Calculated properties

We ran CCSD(T)//ωB97X-D3(BJ) on the gas-phase dissociative electron attachment e⁻ + HfClBr → HfBr + Cl⁻ (remark: not checked against measurements) and found that its thermodynamic threshold energy at 0 K is 1.67 eV.
When an O atom (bonded to 4 In; 2.47 Å from the defect) at interstitial H (charge -1; as H on metal; nearest metals In at 1.8 Å, In at 2.1 Å, Zn at 2.3 Å, In at 3.2 Å and In at 3.3 Å) in amorphous 5:1:3 indium-gallium-zinc oxide is calculated with r2SCAN (remark: not checked against measurements; a learned potential made the glass; usually not the lowest form at this charge; includes a lasting rearrangement of the glass; without the cell's charged background, about 0.2 eV higher per unit of positive charge; with the core hole its sign may differ), the O 1s binding energy shift without final-state effects, relative to the O average in the defect-free film is -0.22 eV and the initial-state O 1s core-level binding energy shift relative to the same atom in the defect-free structure is -0.29 eV.
When Al(CH3CH(CH2)CH3)I2 adsorbed on Al/Sc-terminated Al3Sc(111) is calculated with optB88-vdW//rev-vdW-DF2 (remark: the same calculation in rev-vdW-DF2 missed its lab check on binding energies; some starts fell apart, so it may be short-lived), the Gibbs adsorption energy within the harmonic approximation at 200 °C and 10 Pa is -1.07 eV, the Gibbs adsorption energy within the harmonic approximation at 300 °C and 10 Pa is -0.79 eV and the Gibbs adsorption energy within the harmonic approximation at 400 °C and 10 Pa is -0.50 eV.
When the reaction B-O + HF → B-F + H-O of one molecule with one B-O bond in borosilicate glass with four B to 15 Si (modelled as Si30B8O72) (at one 1.37 Å bond picked for a low transition state, with the attacked B bonded to 3 O, and the leaving O to 1 B and 1 Si at an angle of 125° to the bond) is calculated with r2SCAN+rVV10 (remark: not checked against measurements; the glass is a bond-switching model), the encounter complex energy relative to the infinitely separated molecule and glass is -0.48 eV.
We ran r2SCAN on the N_O–F_O pair in rutile germania (in its lowest form at each charge) (remark: the supercell may bias an open shell's anisotropy; not checked against measurements) and found that its strain derivative of the defect formation energy, dE_f/dε, for biaxial tension in the (001) plane, q = +1, EF at the VBM is -58 meV/% and its strain coefficient of the formation energy for uniaxial stress along [100], tension positive, charge state q = +1, EF = VBM is -15 meV/%.
When a Hf atom (in Cl3GaHHfO2; bonded to O and 3 Cl, and to O of the surface) of the adsorbed product of the step Ga-O-H* + HfCl4 → Ga-O-HfCl3* + HCl (earlier: GaMe3 binds at O-H and loses Me as CH4, then H2O replaces the grafted group's Me with OH, releasing CH4 (twice)) on α-cristobalite SiO2(101) with 4.9 single silanols per nm² (coverage 0.61 per nm²) is calculated with PBEsol ΔSCF on r2SCAN+rVV10 geometries (remark: its lab check passed, but had no case like this; its calibration, in a metal, may not carry over; the product may have lower forms; less sure for a transition metal in a compound), the EB(Hf 4f7/2) (adsorbate-free surface E_vac = 0, calibrated to one experimental line) is 22.24 eV.
When C_P in zinc blende boron phosphide (space group #216) is calculated with HSE06 + a hydrogenic model with r2SCAN's band mass (remark: not checked against measurements), the (0/-) CTL above the VBM is 0.10 eV and the (0/-) CTL below the CBM is 1.86 eV.
We ran r2SCAN-D4/SMD//B3LYP-D4 on the aqueous cleavage of the Si-O bond of Si(OH)2F-OSi(OH)3 (a cluster model of SiO2) by NH3 (3 further explicit waters, etchant at 1 mol/L, associative path) (remark: this method missed its lab check) and found that its relative free energy ΔG of the adduct INT3 at 25 °C with the separated reactants as reference is 69.8 kJ/mol, its ΔG_TS4 relative to the sum of the isolated reactants (Si-O scission, T = 25 °C) is 77.5 kJ/mol and its Gibbs free energy of the product complex relative to the separated reactants at 25 °C is 20.0 kJ/mol.
When CsCl-type TiFe (r2SCAN structure) is calculated with HSE06, the product of bulk resistivity and electron mean free path, ρ₀λ, for constant mean free path is 27.7 ×10⁻¹⁶ Ω m².
We ran ωB97M-V without VV10//ωB97X-D3(BJ) on gaseous La(SiH3)Cl2 (name: dichloro(silyl)lanthanum) and found that its magnitude of the dipole moment is 4.85 D.
When centrosymmetric orthorhombic (Pbcn) HfO₂ with Ba dopants on 3.12% of the metal sites and dopant-compensating vacancies on 1.56% of the O sites (clamped to the polar phase's (001) plane at -1% biaxial strain, in its own lowest orientation, one quasi-random Hf31BaO63 cell) is calculated with HSE06 on r2SCAN+rVV10 geometries (remark: not checked against measurements), the highest occupied level relative to that of the polar Pca2_1 film, aligned at the anions is -0.31 eV and the CBM position referenced to the CBM of the polar Pca21 film, using anion alignment is -0.30 eV.
When the gas-phase dissociative electron attachment e⁻ + RhMeF → RhMe⁻ + F is calculated with ωB97M-V//ωB97X-D3(BJ) (remark: not checked against measurements), the thermodynamic threshold energy at 0 K is 3.08 eV.
We ran r2SCAN+rVV10 on an MFM capacitor at V = 0 (film: Pca21 Hf₀.₅Zr₀.₅O₂ (001), both electrodes: Mo (110)) (8 cation planes thick, ordered alloy, bcc Mo strained to fit the film, abrupt single-domain model, polarization counted from cubic fluorite, with W in place of all the outermost cations and 1 O added for each outermost cation at its top interface, polarized toward the top interface) (remark: not checked against measurements) and found that its out-of-plane polarization change ΔPz from cubic fluorite to the film-center structure at zero field is 54.0 μC/cm², its D (mid-film) is 53.3 μC/cm², its mid-film strain along the film normal, referenced to bulk with identical in-plane lattice constants is -0.1 % and its average out-of-plane polar cation–anion displacement in the bulk is 0.29 Å.
We ran HSE06 on r2SCAN geometries on an O atom (bonded to 1 In and 4 Zn; 2.91 Å from the defect) at an O vacancy holding two H (charge +2; as one H on metal and a hydroxyl; the missing O was bonded to 1 In and 3 Zn; nearest metals Zn at 2.0 Å, Zn at 2.3 Å, Zn at 2.4 Å, In at 2.4 Å and Zn at 3.2 Å) in amorphous In-Zn-O with In:Zn = 1:3 (remark: such values missed their lab check; a learned potential made the glass) and found that its ¹⁷O quadrupolar coupling constant C_Q is 1.68 MHz.
When the reaction [C5HF6O2]* + Mo(CO)6 → [C5HF6O2]Mo(CO)5* + CO at a full inhibitor layer of hexafluoroacetylacetone (enol) (bound by Hhfac + NH2* → C5HO2F6* + NH3; 1.7 per nm²) on amorphous Si₃N₄ with surface densities of 4.3 NH₂ and 4.3 NH per nm² (1.16 nm² cell, gas at 10 Pa) is calculated with transition-state theory on optB88-vdW//r2SCAN+rVV10 (remark: not checked against measurements; its edge-sharing tetrahedra may be unusually reactive; one patch of a glass that a learned potential made; the slab has a lower form; with estimated vibrations), the Arrhenius activation energy for reaction from the adsorbed state (250 °C) is 1.67 eV, the lg(k/s⁻¹) for the reaction starting from the adsorbed state, 250 °C is -3.8, the log10 kr (reverse reaction, kr in s⁻¹) at 250 °C is 7.1 and the log10 of the reaction probability per surface collision at 250 °C is -15.1.
We ran harmonic transition-state theory on rev-vdW-DF2 on the reaction Mo(NH)F6* + H* → Mo(NH)F5* + HF* on Mo/N-terminated β-Mo2N(001) (remark: this method missed its lab check on barriers; only an estimate, as no saddle converged) and found that its log₁₀(k1/s⁻¹), forward step, per site with θ = 1 for each adsorbed reactant, T = 200 °C is 0.2, its log₁₀(k1/s⁻¹), forward step, per site with θ = 1 for each adsorbed reactant, T = 300 °C is 2.6, its log₁₀(k1/s⁻¹), forward step, per site with θ = 1 for each adsorbed reactant, T = 400 °C is 4.3 and its log10 of the backward rate constant in site⁻¹ s⁻¹ at 300 °C and unit coverages is 2.7.
When the gas-phase dissociative ionization e⁻ + PdMe → Pd⁺ + CH3 + 2 e⁻ is calculated with PBE0-D3(BJ)//ωB97X-D3(BJ) (remark: not checked against measurements), the thermodynamic threshold energy at 0 K is 10.19 eV.
We ran r2SCAN on a Zn atom (bonded to 4 O; 3.02 Å from the defect) at an O vacancy holding two H (charge 0; as two H on metals; the missing O was bonded to 2 In and 2 Zn; nearest metals In at 2.1 Å, Zn at 2.2 Å, Zn at 2.3 Å, In at 2.3 Å and Zn at 3.3 Å) in amorphous In-Zn-O with In:Zn = 2:1 (remark: not checked against measurements; a learned potential made the glass; with the core hole its sign may differ) and found that its Zn 1s binding energy shift without final-state effects, relative to the Zn average in the defect-free film is 0.25 eV and its initial-state Zn 1s core-level binding energy shift relative to the same atom in the defect-free structure is 0.05 eV.
When the band of the antisymmetric Si-H stretch of SiH3 bonded to Si (4 modes per cell) at the reacting site after the step Si2H6(g) → SiH3* + SiH3* (at the two atoms of one dimer (bare Si and bare Si)) on otherwise H-covered Si(001)-2×1 (2.4 nm² cell) is calculated with r2SCAN+rVV10 (remark: not checked against measurements; this method's intensities are noisy on Si and Ge, and weak ones by twofold or more; the product may have lower forms), the IR intensity per cell from the dynamic dipole normal to the surface is 11 km/mol.
We ran HSE06 on r2SCAN+rVV10 geometries on anatase TiO2 with 2 La for Ti and 2 interstitial Li in 8 formula units (lowest arrangement found, stress-free, space group P-1) (remark: not checked against measurements; the anatase cell is partly reconstructed) and found that its computed E_gap is 3.56 eV.
When the reaction GeH3(g) + H* → GeH4(g) (abstraction by a radical) at a surface Ge atom on hydrogen-passivated germanium (111) surface (1.25 nm² cell) is calculated with rev-vdW-DF2//r2SCAN+rVV10 (remark: r2SCAN+rVV10 missed its lab check on barriers), the activation energy from the adsorbed state is 0.15 eV, the apparent barrier referenced to separated reactants is -0.01 eV, the energy barrier of the reverse surface reaction, from adsorbed products is 0.80 eV and the overall energy barrier including desorption (largest rise from any state to a later one) is 0.15 eV.
We ran r2SCAN on an O atom (neighbours Ga at 1.78 Å (which has 3 O), Zn at 1.94 Å (5 O), Zn at 2.05 Å (6 O); 2.83 Å from the defect) at an O vacancy (charge +1; the missing O was bonded to 1 In, 1 Ga and 2 Zn; nearest metals Ga at 1.9 Å, Zn at 2.2 Å, Zn at 2.3 Å, In at 2.5 Å and Zn at 3.3 Å) in InGaZnO₄ with an amorphous structure (remark: a learned potential made the glass; it may ionize in a larger cell; this form is never the stable one in HSE06) and found that its s-like net spin within the atom's PAW radius is 0.005 electrons and its np↑ − np↓ within the atomic PAW sphere is 0.046 electrons.
When a Zn atom (bonded to 4 O; 3.61 Å from the defect) at an O vacancy holding one H (charge -1; as H on metal; the missing O was bonded to 3 In; nearest metals In at 2.1 Å, In at 2.1 Å, In at 2.2 Å, Ga at 3.3 Å and In at 3.3 Å) in amorphous In-Ga-Zn oxide (In:Ga:Zn = 2:1:2) is calculated with LAK on r2SCAN geometries (remark: such values missed their lab check; a learned potential made the glass; metals trap two of the electrons, and in HSE06 such forms are almost never as stable as charge +1; the sign means little, as η is near 1), the ⁶⁷Zn quadrupolar coupling constant C_Q is 25.5 MHz.
We ran ωB97M-V//r2SCAN+rVV10 on the reaction Hf(hfac)2* + F* + Hhfac(g) → Hf(hfac)3* + HF(g) at a top Hf atom (originally bonded to 6 F) on (100) HfF₄ (1.52 nm² cell) (remark: not checked against measurements; a state may be metastable; crowded by its periodic images) and found that its reaction energy for uptake of the ligand is 0.33 eV.